Computed values

Formula & Space group & Case & Method & Remark & Formation enthalpy [eV/atom] & observed \\
\hline
CuInSe2 & P-4m2 & - & rSCAN & doubtful: it includes the strain energy of another functional's geometry & -0.55 & CuInSe2 (I-42d): formation enthalpy = -200 kJ/mol \\
VWCO & P3m1 & - & PBEsol & - & -0.55 & - \\
HfNb$_2$N$_3$ & P$\bar{3}$m1 & - & PET-MAD-S 1.6 (machine-learned potential) & - & -1.42 & - \\
MgCdTe2 & I-42d & - & LDA & - & -0.60 & - \\
ScB$_2$N$_3$ & C2/m & - & SevenNet-l3i5 (machine-learned potential) & doubtful: it includes the strain energy of another functional's geometry & -1.00 & - \\
Fe$_3$Ga$_3$N$_4$Cl$_4$ & Imm2 & - & MACE-MPA-0 (machine-learned potential) & - & -0.26 & - \\
TiReFeIr & P4mm & - & LDA & - & -0.15 & - \\
Co$_3$NiTi$_4$ & Im$\bar{3}$m & - & PBE & - & -0.38 & - \\
Ag2CuSn & Pm & - & MS2 & doubtful: it includes the strain energy of another functional's geometry & 0.00 & - \\
SnMoS$_2$Se$_2$ & P3m1 & - & PBE+D3(BJ) & - & -0.39 & - \\
Mg3Y2In3 & P-6m2 & - & PBEsol & - & -0.05 & - \\
Ga2AlN3 & Cm & - & PBEsol & - & -0.91 & - \\
YScInN$_3$ & I4mm & - & MACE-MPA-0 (machine-learned potential) & - & -1.09 & - \\
SnWO$_5$ & I4mm & - & PW91 & - & -1.70 & - \\
ordered In$_{0.5}$Ga$_{0.5}$AlSe$_3$ & R3 & - & r²SCAN+D3(BJ) & doubtful: it includes the strain energy of another functional's geometry & -0.74 & - \\
Pd$_3$Pt$_3$GeSi$_2$ & P$\bar{6}$ & - & WC & doubtful: it includes the strain energy of another functional's geometry & -0.66 & - \\
ZrSn$_3$S$_8$ & R$\bar{3}$m & - & PBEsol & doubtful: it includes the strain energy of another functional's geometry & -0.67 & - \\
In$_6$BP$_5$As$_2$ & I4mm & - & PBEsol & - & 0.10 & - \\
ordered CsPbCl$_{0.5}$Br$_{2.5}$ & Fmm2 & - & rev-vdW-DF2 & doubtful: it includes the strain energy of another functional's geometry & -1.56 & - \\
LiTiAg$_2$ & Fm$\bar{3}$m & - & PBE & doubtful: it includes the strain energy of another functional's geometry & 0.04 & - \\
Lu$_2$CoSi$_4$O$_{12}$ & C2/m & - & PBE+U & - & -3.32 & - \\
Sc$_2$CuO$_3$S & P$\bar{6}$m2 & - & PBE & doubtful: it includes the strain energy of another functional's geometry & -2.14 & - \\
W6RhPt & P4/mmm & - & PET-MAD-S 1.6 (machine-learned potential) & - & 0.09 & - \\
Zr3Ge3N8 & R3 & - & PET-OMAD-S (machine-learned potential) & doubtful: it relaxed to a cell whose proportions differ from the given one's by over 8% & -0.74 & - \\
Nb$_2$O$_5$ & I4/mmm & - & PBEsol & - & -2.62 & Nb2O5 (phase not stated): formation enthalpy = -462.96 kcal/mol (298 K) \\
ScInS$_3$ & Cm & - & MACE-MPA-0 (machine-learned potential) & - & -1.18 & - \\
ordered ZnS$_{0.25}$Se$_{0.75}$ & Cm & ordered Cm structure with 46% unlike-atom pairs & PBE+D3 & - & -0.78 & - \\
SnSi$_2$ & Cm & - & r2SCAN & doubtful: it includes the strain energy of another functional's geometry & 0.14 & - \\
ordered Hf$_{0.5}$Zr$_{0.5}$C & P4/mmm & - & PET-MAD-S 1.6 (machine-learned potential) & - & -1.09 & - \\
AgCu$_4$As$_3$S$_4$ & Pm & - & PET-OMAD-S (machine-learned potential) & - & -0.11 & - \\
CsCl-type ZrRh & - & - & PBEsol & - & -0.75 & - \\
InGaAlP$_3$ & P3m1 & P3m1 (form 1) before relaxation & SevenNet-0 (machine-learned potential) & - & -0.41 & - \\